Calculated properties

ωB97M-V/SMD//B3LYP-D4 gives Ti–O bond cleavage in Ti(OH)2F-OTi(OH)3 (a cluster model of TiO2) by OH⁻ in aqueous solution (1 M etchant, +3 explicit H2O, hydrolytic cleavage) (remark: this method missed its lab check; the metal has fewer neighbors than in many solids, so may react far more easily than its film; the metal may hold too few waters; ωB97M-V's barriers on metals are below measured ones; forms with a further bridge, which can be much lower, were left out) a ΔG‡(25 °C, largest rise from reactants or any earlier minimum) of 41.0 kJ mol⁻¹ and a log10 of the reaction rate per bond in 1/s from the Eyring equation at 25 °C with 1 M etchant of 5.6.
PBE0-D3(BJ)/SMD//B3LYP-D4 predicts that the rupture of the Si–O bond of the HSQ model compound SiH(OH)2–OSiH3 by the combined action of HF and H3O⁺ in aqueous media (with 3 extra water molecules treated explicitly, 1 mol L⁻¹ preassembled etchant, via an associative pathway) (remark: this method missed its lab check) has a ΔG‡(25 °C, largest rise from reactants or any earlier minimum) of 62.4 kJ mol⁻¹ and a log10 k (Eyring, per bond, k in s⁻¹, 25 °C, 1 M preassociated etchant) of 1.9.
ωB97M-V/C-PCM//B3LYP-D4 predicts that NH3 attack on a Ti(OH)3-OTi(OH)3 cluster representing TiO2 with Ti–O bond rupture in aqueous medium (3 additional explicit waters, etchant concentration 1 mol L⁻¹, via initial coordination of the entering ligand to the metal, not the lowest route located) (remark: this method missed its lab check; the metal has fewer neighbors than in many solids, so may react far more easily than its film; the metal may hold too few waters; ωB97M-V's barriers on metals are below measured ones; forms with a further bridge, which can be much lower, were left out) has a ΔG‡(25 °C, largest rise from reactants or any earlier minimum) of 47.8 kJ mol⁻¹.
PBE0-D3(BJ)/SMD//B3LYP-D4 predicts that Si–Ge bond cleavage in SiH(GeH3)2-GeH3 (a cluster model of SiGe) by OH⁻ in aqueous solution (associative attack at 1 molar etchant, with 3 more water molecules included explicitly) (remark: this method missed its lab check; ωB97M-V's barriers for Ge and SiGe are far above those from measured etch rates) has a ΔG‡(25 °C, largest rise from reactants or any earlier minimum) of 60.9 kJ mol⁻¹ and a log10 of the reaction rate per bond in 1/s from the Eyring equation at 25 °C with 1 M etchant of 2.1.
LC-ωPBE-D3(BJ)/SMD//B3LYP-D4 predicts that Si(SiH3)3-F + H2O (aqueous Si-F cleavage assisted by HF, cluster model of halogen-etched Si) (associative attack at 1 molar etchant, with 3 more water molecules included explicitly) (remark: this method missed its lab check) has a ΔG‡(25 °C, largest rise from reactants or any earlier minimum) of 66.2 kJ mol⁻¹ and a log10 of the reaction rate per bond in 1/s from the Eyring equation at 25 °C with 1 M etchant of 1.2.
ωB97M-V/C-PCM//B3LYP-D4 predicts that the aqueous oxidation of the Si-Si bond of Si(OSiH3)2(SiH3)-SiH3 (a cluster model of silicon under its native oxide) by HO2⁻ (1 M etchant, +3 explicit H2O, multi-step oxidation) (remark: this method missed its lab check; rough, as its top isn't a saddle) has a ΔG‡(25 °C, largest rise from reactants or any earlier minimum) of 28.7 kJ mol⁻¹ and a log10 of the reaction rate per bond in 1/s from the Eyring equation at 25 °C with 1 M etchant of 7.8.
PBE0-D3(BJ)/SMD//B3LYP-D4 gives the aqueous cleavage of the Si-N bond of SiF3-N(SiH3)2 (a cluster model of silicon nitride) by water (helped by NH4⁺) (with 3 extra explicit water molecules and 1 M etchant, via an associative route other than the lowest route identified) (remark: this method missed its lab check; ωB97M-V's Si-N barriers are far below those from measured etch rates) a ΔG‡(25 °C, largest rise from reactants or any earlier minimum) of 45.2 kJ mol⁻¹.
PBE0-D3(BJ)/SMD//B3LYP-D4 predicts that Si–O bond cleavage in Si(OSiH3)2(OH)-OSiH3 (a cluster model of SiO2) by HF2⁻ in aqueous solution (associative attack at 1 molar etchant, with 3 more water molecules included explicitly) (remark: this method missed its lab check) has a ΔG‡(25 °C, largest rise from reactants or any earlier minimum) of 53.0 kJ mol⁻¹ and a log10 of the reaction rate per bond in 1/s from the Eyring equation at 25 °C with 1 M etchant of 3.5.
ωB97M-V/SMD//B3LYP-D4 gives the silicon nitride wet-etch step in which H2O cleaves the Si-N bond of the model cluster Si(NH2)2F-N(SiH3)2 in aqueous solution (+3 explicit H2O, pure H2O, associative) (remark: this method missed its lab check; probably overstates the barrier, as another protonated group would leave first; ωB97M-V's Si-N barriers are far below those from measured etch rates) a ΔG‡(25 °C, largest rise from reactants or any earlier minimum) of 72.9 kJ mol⁻¹ and a log10 of the Eyring rate constant per bond (s⁻¹) in pure water at 25 °C of 0.0.
PBE0-D3(BJ)/SMD//B3LYP-D4 predicts that the aqueous cleavage of the Si-O bond of Si(OCH3)2(CH2OC(O)(CH2CH2CH3))-OCH3 by acid hydrolysis with H3O⁺ (associative attack at 1 molar etchant, with 3 more water molecules included explicitly) (remark: this method missed its lab check; probably too high, as the hydronium must stay beside the bond) has a ΔG‡(25 °C, largest rise from reactants or any earlier minimum) of 69.8 kJ mol⁻¹ and a log10 of the reaction rate per bond in 1/s from the Eyring equation at 25 °C with 1 M etchant of 0.6.
LC-ωPBE-D3(BJ)/SMD//B3LYP-D4 gives Ge–H bond cleavage in the germanium cluster model GeH(GeH3)2-H by HF2⁻ in aqueous solution (3 more waters included explicitly, 1 mol dm⁻³ etchant, proceeds directly with no adduct) (remark: this method missed its lab check; ωB97M-V's barriers for Ge and SiGe are far above those from measured etch rates) a ΔG‡(25 °C, largest rise from reactants or any earlier minimum) of 140.8 kJ mol⁻¹ and a log10 of the reaction rate per bond in 1/s from the Eyring equation at 25 °C with 1 M etchant of -11.9.
ωB97M-V/SMD//B3LYP-D4 predicts that the Si(OSiH3)3-OH + 2 HF reaction (aqueous, Si-O cleavage, SiO2 cluster model) (3 additional explicit water molecules, 1 M preassociated etchant, alternative associative pathway, not the lowest path found) (remark: this method missed its lab check) has a ΔG‡(25 °C, largest rise from reactants or any earlier minimum) of 65.3 kJ mol⁻¹.
PBE0-D3(BJ)/SMD//B3LYP-D4 gives the aqueous cleavage of the Si-N bond of SiCl(OH)2-NHSiH3 (a cluster model of nitride with leftover Cl) by water (helped by H3PO4) (associative attack at 1 molar etchant, with 3 more water molecules included explicitly) (remark: this method missed its lab check; ωB97M-V's Si-N barriers are far below those from measured etch rates) a ΔG‡(25 °C, largest rise from reactants or any earlier minimum) of 45.0 kJ mol⁻¹ and a log10 of the reaction rate per bond in 1/s from the Eyring equation at 25 °C with 1 M etchant of 4.9.
PBE0-D3(BJ)/SMD//B3LYP-D4 gives the aqueous cleavage of the Si-O bond of Si(OSiH3)2F-OSiH3 (a cluster model of SiO2) by HCl (3 further explicit waters, etchant at 1 mol/L, its parts already together, a second alternative to the lowest path found, associative path) (remark: this method missed its lab check) a ΔG‡(25 °C, largest rise from reactants or any earlier minimum) of 100.8 kJ mol⁻¹.
PBE0-D3(BJ)/SMD//B3LYP-D4 predicts that the aqueous cleavage of the Si-Ge bond of SiH2(OH)-Ge(SiH3)3 (a cluster model of SiGe) by OH⁻ (3 further explicit waters, etchant at 1 mol/L, direct path with no adduct) (remark: this method missed its lab check; ωB97M-V's barriers for Ge and SiGe are far above those from measured etch rates) has a ΔG‡(25 °C, largest rise from reactants or any earlier minimum) of 63.8 kJ mol⁻¹ and a log10 of the reaction rate per bond in 1/s from the Eyring equation at 25 °C with 1 M etchant of 1.6.
LC-ωPBE-D3(BJ)/SMD//B3LYP-D4 predicts that the aqueous etch step in which H3PO4 breaks the Si-O bond in borosilicate glass modeled as the cluster Si(OH)3-OB(OH)3⁻ (associative attack at 1 molar etchant, with 3 more water molecules included explicitly) (remark: this method missed its lab check) has a ΔG‡(25 °C, largest rise from reactants or any earlier minimum) of 55.5 kJ mol⁻¹ and a log10 of the reaction rate per bond in 1/s from the Eyring equation at 25 °C with 1 M etchant of 3.1.
r2SCAN-D4/SMD//B3LYP-D4 gives the attack of aqueous HF2⁻ on the SiGe cluster model Si(GeH3)2(OH)-SiH3 with cleavage of the Si–Si bond (with 3 extra explicit water molecules and 1 M etchant, via an associative route other than the lowest route identified) (remark: this method missed its lab check) a ΔG‡(25 °C, largest rise from reactants or any earlier minimum) of 77.6 kJ mol⁻¹.
DLPNO-CCSD(T)/CBS//B3LYP-D4 plus ωB97M-V/SMD solvation gives the aqueous cleavage of the B-N bond of B(OH)2-NHBH2 (a cluster model of boron nitride) by HF with H3O⁺ (with 3 extra water molecules treated explicitly, 1 mol L⁻¹ preassembled etchant, via an associative pathway) (remark: this method missed its lab check) a ΔG‡(25 °C, largest rise from reactants or any earlier minimum) of 65.3 kJ mol⁻¹ and a log10 k (Eyring, per bond, k in s⁻¹, 25 °C, 1 M preassociated etchant) of 1.3.
r2SCAN-D4/SMD//B3LYP-D4 predicts that NH3-mediated Si–O bond hydrolysis in Si(OSiH3)(OH)2–OSiH3 (SiO2 cluster model) in water (associative attack at 1 molar etchant, with 3 more water molecules included explicitly) (remark: this method missed its lab check) has a ΔG‡(25 °C, largest rise from reactants or any earlier minimum) of 58.0 kJ mol⁻¹ and a log10 of the reaction rate per bond in 1/s from the Eyring equation at 25 °C with 1 M etchant of 2.6.
ωB97M-V/SMD//B3LYP-D4 predicts that the aqueous cleavage of the Si-H bond of SiH(GeH3)2-H (a cluster model of SiGe) by water (3 further explicit waters, in pure water, direct path with no adduct) (remark: this method missed its lab check) has a ΔG‡(25 °C, largest rise from reactants or any earlier minimum) of 132.7 kJ mol⁻¹ and a log10 of the Eyring rate constant per bond (s⁻¹) in pure water at 25 °C of -10.5.
r2SCAN-D4/SMD//B3LYP-D4 gives the oxidation of the Ge–Si bond in the SiGe cluster model Ge(SiH3)(OH)2-SiH3 by HO2⁻ in water (1 M etchant, +2 explicit H2O, multi-step oxidation) (remark: this method missed its lab check; another path, with a much lower barrier, may be taken instead; ωB97M-V's barriers for Ge and SiGe are far above those from measured etch rates) a ΔG‡(25 °C, largest rise from reactants or any earlier minimum) of 30.0 kJ mol⁻¹ and a log10 of the reaction rate per bond in 1/s from the Eyring equation at 25 °C with 1 M etchant of 7.5.
ωB97M-V/SMD//B3LYP-D4 predicts that HF attack on a Ge(SiH3)3-SiH3 cluster representing SiGe with Ge–Si bond rupture in aqueous medium (3 more waters included explicitly, 1 mol dm⁻³ etchant, proceeds directly with no adduct) (remark: this method missed its lab check; ωB97M-V's barriers for Ge and SiGe are far above those from measured etch rates) has a ΔG‡(25 °C, largest rise from reactants or any earlier minimum) of 202.8 kJ mol⁻¹, a log10 of the reaction rate per bond in 1/s from the Eyring equation at 25 °C with 1 M etchant of -22.7 and an Eyring log(k_2/M⁻¹ s⁻¹) per bond at 25 °C and infinite dilution of -22.7.
ωB97M-V/C-PCM//B3LYP-D4 gives aqueous Si–Cl bond cleavage in SiCl(OH)2-Cl by H2O with the assistance of HF (associative attack at 1 molar etchant, with 3 more water molecules included explicitly) (remark: this method missed its lab check) a ΔG‡(25 °C, largest rise from reactants or any earlier minimum) of 47.7 kJ mol⁻¹ and a log10 of the reaction rate per bond in 1/s from the Eyring equation at 25 °C with 1 M etchant of 4.4.
ωB97M-V/SMD//B3LYP-D4 predicts that aqueous Si–Cl bond cleavage in Si(OH)3-Cl by H2O with the assistance of HF (3 more waters included explicitly, 1 mol dm⁻³ etchant, proceeds directly with no adduct) (remark: this method missed its lab check) has a ΔG‡(25 °C, largest rise from reactants or any earlier minimum) of 51.3 kJ mol⁻¹, a log10 of the reaction rate per bond in 1/s from the Eyring equation at 25 °C with 1 M etchant of 3.8 and an Eyring log(k_2/M⁻¹ s⁻¹) per bond at 25 °C and infinite dilution of 3.8.